Task: estimate the DFT (PBEsol) result for In5AlP4Sb2 (P3m1) (+1.5% uniaxial strain along [1-100]).
Answer: elastic strain energy 1.404 meV per atom and uniaxial normal stress (compression negative) 1.089 GPa

Task: estimate the PET-OMat-S (machine-learned potential) result for NbZn2Ga (P4/mmm, No. 123) (-0.75% strain applied along the [100] axis).
Answer: elastic strain energy 0.491 meV per atom and uniaxial normal stress (compression negative) -1.334 GPa

Q: What does DFT (PBEsol) give for wurtzite ZnO (biaxially strained by +1.6% in the (11-20) plane, cell otherwise fixed)?
A: The elastic strain energy is 4.401 meV per atom and the average of the two in-plane principal stresses (tension taken as positive) is 4.838 GPa.

Task: estimate the DFT (PBEsol) result for orthorhombic tridymite (SiO2) (C2221, No. 20) (-3% [001] uniaxial strain, lateral dimensions fixed).
Answer: elastic strain energy 2.674 meV per atom and uniaxial normal stress (compression negative) -1.927 GPa

Q: What does DFT (PBEsol) give for InBiO4 (P2/c, No. 13) (biaxial ε∥ = -1.5%, (001) plane)?
A: The elastic strain energy is 4.219 meV per atom and the average of the two in-plane principal stresses (tension taken as positive) is -3.521 GPa.

Task: estimate the DFT (PBEsol) result for LaCu4In (F-43m, No. 216) (biaxial ε∥ = -2%, (001) plane).
Answer: elastic strain energy 5.610 meV per atom and average of the two in-plane principal stresses (tension taken as positive) -2.869 GPa

Q: What does DFT (PBEsol) give for cubic double perovskite Sr2AlTaO6 (biaxially strained by +3% in the (110) plane, cell otherwise fixed)?
A: The elastic strain energy is 26.86 meV per atom and the average of the two in-plane principal stresses (tension taken as positive) is 11.38 GPa.

Q: What does PET-OMAD-S (machine-learned potential) give for Ti3Au (P4/mmm) (+2% biaxial strain in the (001) plane, other dimensions held)?
A: The elastic strain energy is 9.192 meV per atom and the average of the two in-plane principal stresses (tension taken as positive) is 4.320 GPa.

Q: What does DFT (PBEsol) give for InAl2N3 (P3m1, No. 156) (biaxial ε∥ = +1.5%, (10-10) plane)?
A: The elastic strain energy is 5.643 meV per atom and the average of the two in-plane principal stresses (tension taken as positive) is 4.938 GPa.

Task: estimate the DFT (PBEsol) result for delafossite AgGaO2 (R-3m, No. 166) (biaxial ε∥ = -2%, (0001) plane).
Answer: elastic strain energy 10.44 meV per atom and average of the two in-plane principal stresses (tension taken as positive) -6.679 GPa

Task: estimate the r2SCAN+D4 result for ordered In0.25Al0.75Sb0.5As0.5 (Cm, No. 8) (biaxial ε∥ = +0.8%, (010) plane).
Answer: elastic strain energy 1.367 meV per atom and average of the two in-plane principal stresses (tension taken as positive) 1.004 GPa

Task: estimate the DFT (r2SCAN) result for Ba4PI4Br (C2/m) (+1.6% biaxial strain in the (100) plane, other dimensions held).
Answer: elastic strain energy 2.866 meV per atom and average of the two in-plane principal stresses (tension taken as positive) 0.585 GPa

Q: What does r2SCAN+D3(BJ) give for ZrS2 (R-3m, No. 166) (biaxial ε∥ = +2%, (0001) plane)?
A: The elastic strain energy is 8.931 meV per atom and the average of the two in-plane principal stresses (tension taken as positive) is 3.088 GPa.

Q: What does DFT (r2SCAN) give for Ba2LuPO6 (Fm-3m, No. 225) (biaxially strained by +1.6% in the (001) plane, cell otherwise fixed)?
A: The elastic strain energy is 7.715 meV per atom and the average of the two in-plane principal stresses (tension taken as positive) is 5.858 GPa.

Q: What does DFT (PBEsol) give for MgZn2Se3 (I-4m2) (-3% biaxial strain in the (001) plane)?
A: The elastic strain energy is 9.580 meV per atom and the average of the two in-plane principal stresses (tension taken as positive) is -2.179 GPa.

Q: What does DFT (r2SCAN) give for Li2TlGaTe4 (I-4, No. 82) (-1% strain applied along the [001] axis)?
A: The elastic strain energy is 0.202 meV per atom and the uniaxial normal stress (compression negative) is -0.197 GPa.

Task: estimate the DFT (PBEsol) result for Mg2Zn2SSe3 (P3m1) (-2% uniaxial strain along [11-20]).
Answer: elastic strain energy 1.750 meV per atom and uniaxial normal stress (compression negative) -1.215 GPa

Task: estimate the HSE06+D3(BJ) result for ordered TiPtS1.5Se2.5 (Pm, No. 6) (+1.5% strain applied along the [001] axis).
Answer: elastic strain energy 0.476 meV per atom and uniaxial normal stress (compression negative) 0.595 GPa

Task: estimate the PET-OMat-S (machine-learned potential) result for ordered Hf0.5Zr2.5Rh2Cu (I4mm, No. 107) (biaxially strained by +4.5% in the (110) plane, cell otherwise fixed).
Answer: elastic strain energy 56.58 meV per atom and average of the two in-plane principal stresses (tension taken as positive) 10.39 GPa

Task: estimate the DFT (r2SCAN) result for Ra2ZrSnO6 (Fm-3m) (-1% biaxial strain in the (001) plane).
Answer: elastic strain energy 2.986 meV per atom and average of the two in-plane principal stresses (tension taken as positive) -3.283 GPa

Task: estimate the PET-OMAD-S (machine-learned potential) result for L12 Pt3Al (biaxial ε∥ = -3.6%, (001) plane).
Answer: elastic strain energy 41.86 meV per atom and average of the two in-plane principal stresses (tension taken as positive) -14.31 GPa

Task: estimate the DFT (PBEsol) result for RaSrBr4 (R-3m) (+3% biaxial strain in the (0001) plane, other dimensions held).
Answer: elastic strain energy 11.49 meV per atom and average of the two in-plane principal stresses (tension taken as positive) 1.593 GPa

Q: What does vdW-DF3-opt1 give for KMgPCl6 (P312) (+2.4% biaxial strain in the (10-10) plane)?
A: The elastic strain energy is 2.888 meV per atom and the average of the two in-plane principal stresses (tension taken as positive) is 0.722 GPa.

Task: estimate the DFT (PBEsol) result for ordered AlP0.5Sb0.5 (Pmc21, No. 26) (biaxially strained by +1% in the (001) plane, cell otherwise fixed).
Answer: elastic strain energy 2.396 meV per atom and average of the two in-plane principal stresses (tension taken as positive) 1.585 GPa

Task: estimate the rigid-ion Morse (force field) result for ZrGeO4 (I41/amd, No. 141) (biaxially strained by +1% in the (001) plane, cell otherwise fixed).
Answer: elastic strain energy 4.235 meV per atom and average of the two in-plane principal stresses (tension taken as positive) 5.589 GPa

Task: estimate the DFT (r2SCAN) result for ordered Sn0.25Si0.75 (P-4m2, No. 115) (+3% [100] uniaxial strain, lateral dimensions fixed).
Answer: elastic strain energy 9.808 meV per atom and uniaxial normal stress (compression negative) 4.354 GPa

Task: estimate the DFT (LDA) result for wurtzite GaP (P63mc, No. 186) (biaxially strained by +1.5% in the (11-20) plane, cell otherwise fixed).
Answer: elastic strain energy 6.006 meV per atom and average of the two in-plane principal stresses (tension taken as positive) 3.144 GPa

Q: What does PET-MAD-S 1.6 (machine-learned potential) give for ordered In0.5Al0.5P0.5Sb0.5 (R3m, No. 160) (biaxial ε∥ = -2.4%, (0001) plane)?
A: The elastic strain energy is 10.45 meV per atom and the average of the two in-plane principal stresses (tension taken as positive) is -2.633 GPa.

Task: estimate the MACE-MPA-0 (machine-learned potential) result for NiSn4 (I4/mmm, No. 139) (biaxial ε∥ = +2.4%, (001) plane).
Answer: elastic strain energy 11.56 meV per atom and average of the two in-plane principal stresses (tension taken as positive) 3.034 GPa

Q: What does r2SCAN+D3(BJ)-ATM+SOC give for Cs2CaCl2I2 (I4/mmm, No. 139) (+3% [100] uniaxial strain, lateral dimensions fixed)?
A: The elastic strain energy is 4.142 meV per atom and the uniaxial normal stress (compression negative) is 1.035 GPa.

Task: estimate the MACE-MPA-0 (machine-learned potential) result for ordered Ga0.25Sc0.25In0.5N (Cm, No. 8) (biaxial ε∥ = -2%, (100) plane).
Answer: elastic strain energy 11.71 meV per atom and average of the two in-plane principal stresses (tension taken as positive) -8.243 GPa

Task: estimate the Stillinger-Weber (force field) result for ordered Hg0.2Zn0.8Te (R3m, No. 160) (+3% strain applied along the [1-100] axis).
Answer: elastic strain energy 4.701 meV per atom and uniaxial normal stress (compression negative) 1.764 GPa